Computed values

Task: estimate the r²SCAN+rVV10 with HSE06 band edges result for Pnma LaGaO3(001) on Ia-3 Gd2O3(110) (remark: 4f levels left out).
Answer: Ev(LaGaO3) - Ev(Gd2O3) -0.358 eV and Ec(LaGaO3) - Ec(Gd2O3) -0.246 eV

Task: estimate the r²SCAN+rVV10 with HSE06 band edges result for P-3m1 SrMg2N2(0001) on F-43m BP(111)B, fit 2.
Answer: Ev(SrMg2N2) - Ev(BP) -1.72 eV and Ec(SrMg2N2) - Ec(BP) -0.723 eV

Q: What does r²SCAN+rVV10 with HSE06 band edges give for monoclinic HfO2 (111) covered by BaNb2O6 (001)?
A: The Ev(BaNb2O6) - Ev(HfO2) is -0.434 eV and the Ec(BaNb2O6) - Ec(HfO2) is -1.76 eV.

Q: What does r²SCAN+rVV10 with HSE06 band edges give for B (10-11) covered by hexagonal BN (0001)?
A: The Ev(BN) - Ev(B) is -2.41 eV and the Ec(BN) - Ec(B) is 1.05 eV.

Q: What does r²SCAN+rVV10 with HSE06 band edges give for I-42d CuBSe2(110) on R-3m RbTmS2(10-14) (remark: 4f levels left out)?
A: The Ev(CuBSe2) - Ev(RbTmS2) is 1.22 eV and the Ec(CuBSe2) - Ec(RbTmS2) is 0.380 eV.

Q: What does r²SCAN+rVV10 with HSE06 band edges give for Ia-3 Sc2O3(110) on Fd-3m Si(110)?
A: The Ev(Sc2O3) - Ev(Si) is -3.78 eV and the Ec(Sc2O3) - Ec(Si) is 0.786 eV.

Task: estimate the r²SCAN+rVV10 with HSE06 band edges result for P4/nmm SnO(001) on F-43m AlP(100).
Answer: Ev(SnO) - Ev(AlP) 0.583 eV and Ec(SnO) - Ec(AlP) -1.44 eV

Task: estimate the r²SCAN+rVV10 with HSE06 band edges result for GaAs (100) covered by Na2S (111), fit 4.
Answer: Ev(Na2S) - Ev(GaAs) -1.72 eV and Ec(Na2S) - Ec(GaAs) 0.561 eV

Task: estimate the r²SCAN+rVV10 with HSE06 band edges result for P41212 SiO2(101) on P63/mmc MoS2(0001).
Answer: Ev(SiO2) - Ev(MoS2) -3.77 eV and Ec(SiO2) - Ec(MoS2) 2.34 eV

Task: estimate the r²SCAN+rVV10 with HSE06 band edges result for LaTaO4 (100) covered by hexagonal Si3N4 (10-10).
Answer: Ev(Si3N4) - Ev(LaTaO4) 3.01 eV and Ec(Si3N4) - Ec(LaTaO4) 3.80 eV

Q: What does r²SCAN+rVV10 with HSE06 band edges give for AgInTe2 (110) covered by Si (110)?
A: The Ev(Si) - Ev(AgInTe2) is 0.203 eV and the Ec(Si) - Ec(AgInTe2) is 0.522 eV.

Q: What does r²SCAN+rVV10 with HSE06 band edges give for Pm-3m RbMnF3(110) on F-43m GaAs(110), fit 2?
A: The Ev(RbMnF3) - Ev(GaAs) is -2.92 eV and the Ec(RbMnF3) - Ec(GaAs) is 1.26 eV.

Task: estimate the r²SCAN+rVV10 with HSE06 band edges result for Si (111) covered by MgPdF6 (0001).
Answer: Ev(MgPdF6) - Ev(Si) -3.02 eV and Ec(MgPdF6) - Ec(Si) 0.104 eV

Task: estimate the r²SCAN+rVV10 with HSE06 band edges result for CuBSe2 (101) covered by PtS (110).
Answer: Ev(PtS) - Ev(CuBSe2) -0.178 eV and Ec(PtS) - Ec(CuBSe2) -0.956 eV

Task: estimate the r²SCAN+rVV10 with HSE06 band edges result for BaSnO3 (110) covered by Mg2GeO4 (110).
Answer: Ev(Mg2GeO4) - Ev(BaSnO3) -0.139 eV and Ec(Mg2GeO4) - Ec(BaSnO3) 2.53 eV

Task: estimate the r²SCAN+rVV10 with HSE06 band edges result for Ge (110) covered by AgIn5Se8 (001), fit 2.
Answer: Ev(AgIn5Se8) - Ev(Ge) -0.338 eV and Ec(AgIn5Se8) - Ec(Ge) 0.172 eV

Task: estimate the r²SCAN+rVV10 with HSE06 band edges result for I4/mmm SnF4(001) on Fm-3m PbS(100).
Answer: Ev(SnF4) - Ev(PbS) -5.15 eV and Ec(SnF4) - Ec(PbS) -0.0458 eV

Q: What does r²SCAN+rVV10 with HSE06 band edges give for YNiSb (110) covered by SrNb2O6 (010)?
A: The Ev(SrNb2O6) - Ev(YNiSb) is -4.02 eV and the Ec(SrNb2O6) - Ec(YNiSb) is 0.0889 eV.

Task: estimate the r²SCAN+rVV10 with HSE06 band edges result for SrSe (100) covered by Sr4P2O (001).
Answer: Ev(Sr4P2O) - Ev(SrSe) 0.659 eV and Ec(Sr4P2O) - Ec(SrSe) -0.376 eV

Task: estimate the r²SCAN+rVV10 with HSE06 band edges result for P2/c ScNbO4(110) on Fm-3m HfO2(110).
Answer: Ev(ScNbO4) - Ev(HfO2) -0.651 eV and Ec(ScNbO4) - Ec(HfO2) -0.946 eV

Task: estimate the r²SCAN+rVV10 with HSE06 band edges result for Pnma LaGaO3(100) on F-43m GaAs(110).
Answer: Ev(LaGaO3) - Ev(GaAs) -4.05 eV and Ec(LaGaO3) - Ec(GaAs) 0.153 eV

Task: estimate the r²SCAN+rVV10 with HSE06 band edges result for BaAl2O4 (0001) covered by Si (111).
Answer: Ev(Si) - Ev(BaAl2O4) 3.06 eV and Ec(Si) - Ec(BaAl2O4) -1.46 eV

Q: What does r²SCAN+rVV10 with HSE06 band edges give for VFeSb (110) covered by hexagonal MoS2 (0001)?
A: The Ev(MoS2) - Ev(VFeSb) is 0.0469 eV and the Ec(MoS2) - Ec(VFeSb) is 0.0482 eV.

Q: What does r²SCAN+rVV10 with HSE06 band edges give for I4/m Ba2CaWO6(112) on F-43m ZnTe(110)?
A: The Ev(Ba2CaWO6) - Ev(ZnTe) is -2.57 eV and the Ec(Ba2CaWO6) - Ec(ZnTe) is -0.357 eV.

Q: What does r²SCAN+rVV10 with HSE06 band edges give for YScO3 (100) covered by AlP (110)?
A: The Ev(AlP) - Ev(YScO3) is 2.34 eV and the Ec(AlP) - Ec(YScO3) is -1.70 eV.

Q: What does r²SCAN+rVV10 with HSE06 band edges give for YN (100) covered by ZnTe (110), fit 2?
A: The Ev(ZnTe) - Ev(YN) is 0.0702 eV and the Ec(ZnTe) - Ec(YN) is 1.04 eV.

Task: estimate the r²SCAN+rVV10 with HSE06 band edges result for ZnF2 (100) covered by Bi2Al4O9 (010).
Answer: Ev(Bi2Al4O9) - Ev(ZnF2) 1.66 eV and Ec(Bi2Al4O9) - Ec(ZnF2) -0.632 eV

Task: estimate the r²SCAN+rVV10 with HSE06 band edges result for Fm-3m MgO(100) on P63mc AlN(10-10).
Answer: Ev(MgO) - Ev(AlN) -1.10 eV and Ec(MgO) - Ec(AlN) -0.0528 eV
When the interface of AlN with MgO is measured, the valence band offset is 0.2 eV (AlN's edge is the higher, film, XPS) and the conduction band offset is 1.5 eV (MgO's edge is the higher, film, XPS).

Task: estimate the r²SCAN+rVV10 with HSE06 band edges result for InN (0001)A covered by PtS (100).
Answer: Ev(PtS) - Ev(InN) 0.800 eV and Ec(PtS) - Ec(InN) 1.68 eV

Task: estimate the r²SCAN+rVV10 with HSE06 band edges result for Fm-3m KH(100) on Pm-3m SrTiO3(100).
Answer: Ev(KH) - Ev(SrTiO3) 0.562 eV and Ec(KH) - Ec(SrTiO3) 1.73 eV

Task: estimate the r²SCAN+rVV10 with HSE06 band edges result for Ge (110) covered by SmSF (001), fit 2 (remark: 4f levels left out).
Answer: Ev(SmSF) - Ev(Ge) -2.44 eV and Ec(SmSF) - Ec(Ge) -1.07 eV

Task: estimate the r²SCAN+rVV10 with HSE06 band edges result for P63/mmc SrIn2P2(0001) on P-3m1 Ge2Sb2Te5(0001).
Answer: Ev(SrIn2P2) - Ev(Ge2Sb2Te5) -0.00235 eV and Ec(SrIn2P2) - Ec(Ge2Sb2Te5) 0.667 eV